Computed values

Nb₁₂InSn₃(0 1 0) surface [#47] by PBEsol => surface formation energy 2.19 J/m^2
kutnahorite (CaMn(CO₃)₂) by r2SCAN+rVV10 => theoretical VBM–CBM gap 3.48 eV
AgMg₂InTe₄ [#121] by r2SCAN => volumetric mass density 4.78 g cm⁻³, E_hull (compound itself excluded from the hull) 8 meV atom⁻¹, E_coh per atom 2.93 eV atom⁻¹
Li2Fe3SbO8 [P63mc] by r2SCAN+U => volumetric mass density 4.87 g cm⁻³, E_hull (compound itself excluded from the hull) 16 meV atom⁻¹